Calculated properties

Crystal  Space group  System  Method  Remark  Result
CuSn2V  P4/mmm  -  N12  not the ground state; doubtful  second-order elastic constant C13 94.29 GPa; second-order elastic constant C33 160.2 GPa; second-order elastic constant C44 21.66 GPa; Voigt-Reuss-Hill Poisson ratio ν_VRH 0.406; longitudinal acoustic velocity (polycrystalline average) 4.011 km/s; transverse wave speed cT in a polycrystalline solid 1.598 km/s
TiSiC2  P63mc  -  DFT-PBEsol  -  second-order elastic constant C13 128.5 GPa; second-order elastic constant C33 248.1 GPa; second-order elastic constant C44 53.56 GPa; Voigt-Reuss-Hill Poisson ratio ν_VRH 0.320; longitudinal acoustic velocity (polycrystalline average) 8.956 km/s; transverse wave speed cT in a polycrystalline solid 4.605 km/s
Al2FeMgRh4  P4/mmm  -  DFT-HSE06  -  second-order elastic constant C13 116.4 GPa; second-order elastic constant C33 335.6 GPa; second-order elastic constant C44 115.1 GPa; highest spin moment of any atom 3.704 Bohr magnetons; Voigt-Reuss-Hill Poisson ratio ν_VRH 0.254; longitudinal acoustic velocity (polycrystalline average) 6.396 km/s
AlNbTi2  P4/mmm  keeping the Ti2MoAl lattice  DFT-PBEsol  -  second-order elastic constant C13 113.2 GPa; second-order elastic constant C33 220.7 GPa; second-order elastic constant C44 73.46 GPa; Voigt-Reuss-Hill Poisson ratio ν_VRH 0.324; longitudinal acoustic velocity (polycrystalline average) 6.398 km/s; transverse wave speed cT in a polycrystalline solid 3.263 km/s
Fe2PtAgNi4  P4/mmm  -  DFT (LDA)  -  second-order elastic constant C13 193.5 GPa; second-order elastic constant C33 307.8 GPa; second-order elastic constant C44 135.7 GPa; highest spin moment of any atom 2.876 Bohr magnetons; magneto-crystalline anisotropy energy per atom (positive values indicate an easy axis) -0.061 meV atom⁻¹; K_MCA (> 0 for an easy axis) -0.833 MJ/m³
Al5As3InP3  P3m1  -  DFT-r2SCAN  -  second-order elastic constant C13 40.24 GPa; second-order elastic constant C33 160.6 GPa; second-order elastic constant C44 38.60 GPa; Voigt-Reuss-Hill Poisson ratio ν_VRH 0.263; theoretical Vickers hardness (Hv, empirical model) 6.733 GPa; longitudinal acoustic velocity (polycrystalline average) 6.303 km/s
In2O5Zn2  P-3m1  keeping the Sc2Zn2O5 lattice  rev-vdW-DF2  -  second-order elastic constant C13 59.41 GPa; second-order elastic constant C33 117.4 GPa; second-order elastic constant C44 21.71 GPa; Voigt-Reuss-Hill Poisson ratio ν_VRH 0.353
Ca2N2Sr  P-3m1  -  DFT-r2SCAN  -  second-order elastic constant C13 51.34 GPa; second-order elastic constant C33 80.02 GPa; second-order elastic constant C44 51.04 GPa; Voigt-Reuss-Hill Poisson ratio ν_VRH 0.299; longitudinal acoustic velocity (polycrystalline average) 5.703 km/s; transverse wave speed cT in a polycrystalline solid 3.052 km/s
Ca2CdO3  P-3m1  keeping the Ca2MgO3 lattice  DFT-PBEsol  -  second-order elastic constant C13 139.4 GPa; second-order elastic constant C33 268.8 GPa; second-order elastic constant C44 87.32 GPa; Voigt-Reuss-Hill Poisson ratio ν_VRH 0.313; longitudinal acoustic velocity (polycrystalline average) 7.326 km/s; transverse wave speed cT in a polycrystalline solid 3.823 km/s
MgScAg2  P4/mmm  on the lattice of MgYAg2  DFT-r2SCAN  -  second-order elastic constant C13 34.72 GPa; second-order elastic constant C33 64.85 GPa; second-order elastic constant C44 30.91 GPa; Voigt-Reuss-Hill Poisson ratio ν_VRH 0.271; longitudinal acoustic velocity (polycrystalline average) 3.660 km/s; transverse wave speed cT in a polycrystalline solid 2.053 km/s
Ba2Lu2O5  P4/mmm  -  DFT-HSE06  -  second-order elastic constant C13 58.53 GPa; second-order elastic constant C33 135.6 GPa; second-order elastic constant C44 40.50 GPa; Voigt-Reuss-Hill Poisson ratio ν_VRH 0.383
LuV2  P6/mmm  -  DFT-r2SCAN  -  second-order elastic constant C13 68.36 GPa; second-order elastic constant C33 170.1 GPa; second-order elastic constant C44 42.16 GPa; Voigt-Reuss-Hill Poisson ratio ν_VRH 0.312; longitudinal acoustic velocity (polycrystalline average) 4.511 km/s; transverse wave speed cT in a polycrystalline solid 2.358 km/s